{"compound": "Ta3N5", "space_group": "Cmcm", "system": "+1.5% uniaxial strain along [001]", "method": "PBEsol", "calculated band gap [eV]": 1.08}
{"compound": "Sn8PdCuLa4", "space_group": "Cm", "method": "PBEsol", "density of states within about 0.4 eV of the Fermi level [states/eV per atom]": 0.405}
{"compound": "FeRhCo2", "space_group": "P4/mmm", "method": "PBEsol+DMFT", "largest lasting moment of a d shell in the paramagnet [μB]": 2.290, "largest instantaneous moment of a d shell [μB]": 2.651}
{"compound": "Ga4Mn3PdY2", "space_group": "P-4m2", "method": "PET-OMat-S (machine-learned potential)", "elastic constant C44 [GPa]": 36.88, "Poisson's ratio (Hill average)": 0.310, "longitudinal speed of sound in a polycrystal [km/s]": 3.713, "transverse speed of sound in a polycrystal [km/s]": 1.950, "elastic Debye temperature [K]": 246.4}
{"compound": "MgB2GeO6", "space_group": "R-3", "system": "at 2 GPa", "method": "PBEsol", "calculated smallest direct gap [eV]": 4.660}
{"compound": "V2CrCN2", "space_group": "Fmmm", "system": "(001) biaxial strain, ε = -1%", "method": "PBEsol", "lattice constant a [Å]": 4.024, "lattice constant b [Å]": 4.027, "lattice constant c [Å]": 12.43, "density [g/cm³]": 6.396, "mean distance to the nearest neighbour [Å]": 1.968, "shortest distance from V to its first shell of neighbours [Å]": 1.920}
{"compound": "PtSnMoS6", "space_group": "P3m1", "method": "r2SCAN+rVV10", "density [g/cm³]": 5.548, "mean distance to the nearest neighbour [Å]": 2.457, "lattice constant a [Å]": 3.497, "lattice constant c [Å]": 17.01, "mean distance from the Mo site to its 6 nearest neighbours [Å]": 2.466}
{"compound": "Cu5Mg", "space_group": "P-62m", "method": "MACE-MPA-0 (machine-learned potential)", "shear modulus (Hill average) [GPa]": 35.84, "Young's modulus (Hill average) [GPa]": 95.78, "elastic constant C11 [GPa]": 132.4, "elastic constant C12 [GPa]": 75.03, "elastic constant C13 [GPa]": 67.70, "elastic constant C33 [GPa]": 202.1}
{"compound": "Ti3GaVSe8", "space_group": "R3m", "method": "PBEsol", "density [g/cm³]": 5.516, "mean distance to the nearest neighbour [Å]": 2.448, "lattice constant a [Å]": 7.276, "lattice constant c [Å]": 17.65, "mean distance from the Ti site to its 6 nearest neighbours [Å]": 2.573}
{"compound": "CrCdKBr6", "space_group": "P312", "system": "(0001) biaxial strain, ε = +1%", "method": "PBEsol", "net magnetic moment [μB/atom]": 0.33}
{"compound": "Co2Ta2SiGe", "space_group": "Pm", "system": "using the Ta2Pt2SiGe cell parameters", "method": "MS1", "calculated band gap [eV]": 0.00}
{"compound": "Ca4P2BrI", "space_group": "R-3m", "method": "PET-MAD-S 1.6 (machine-learned potential)", "remark": "without LO-TO splitting", "highest zone-center phonon frequency [cm-1]": 311}
{"compound": "HfPd8", "space_group": "I4/mmm", "method": "PBEsol", "bulk modulus [GPa]": 201}
{"compound": "AlIn2P2As", "space_group": "P3m1", "system": "(0001) biaxial strain, ε = -1.6%", "method": "PBEsol", "volume [Å³/atom]": 24.0}
{"compound": "ReMoS2Te2", "space_group": "Imm2", "system": "(001) biaxial strain, ε = -1.6%", "method": "rev-vdW-DF2", "density of states within about 0.4 eV of the Fermi level [states/eV per atom]": 0.394}
{"compound": "Al3Pd5", "space_group": "Cmmm", "method": "r²SCAN", "density of states within about 0.4 eV of the Fermi level [states/eV per atom]": 0.311}
{"compound": "NaAgTa2N4", "space_group": "P1", "system": "at 2 GPa", "method": "PBEsol", "hole mass (harmonic mean over directions) [m_e]": 1.237}
{"compound": "Y2ZnGeN4", "space_group": "I-42m", "method": "PET-OMat-S (machine-learned potential)", "volume [Å³/atom]": 15.1}
{"compound": "Au4In2SbP", "space_group": "I4/mmm", "method": "r²SCAN", "volume [Å³/atom]": 21.6}
{"compound": "C18H10I2O2S2", "space_group": "P21/c", "method": "r2SCAN+D3(BJ)-ATM", "mean electron effective mass [m_e]": 1.57}
{"compound": "In2B2As3Sb", "space_group": "Fmm2", "system": "at 1 GPa", "method": "PBEsol", "volume [Å³/atom]": 21.0}
{"compound": "InSeF", "space_group": "C2/m", "method": "vdW-DF-cx", "hole mass (harmonic mean over directions) [m_e]": 0.701}
{"compound": "manganese aluminum", "space_group": "Imma", "system": "ferromagnetic configuration", "method": "r²SCAN", "remark": "doubtful: it includes the strain energy of another functional's geometry", "formation energy [eV/atom]": -0.16, "lab value": "MnAl (phase not stated): formation enthalpy = -43.4 kJ/mol"}
{"compound": "1T-titanium(IV) sulfide", "system": "+2% [0001] uniaxial strain, lateral dimensions fixed", "method": "LDA", "density of states within about 0.2 eV of the Fermi level [states/eV per atom]": 0.227, "mean Fermi velocity [10⁵ m/s]": 3.702, "energy relative to the unstrained cell [meV/atom]": 1.247, "uniaxial stress, positive in tension [GPa]": 1.212}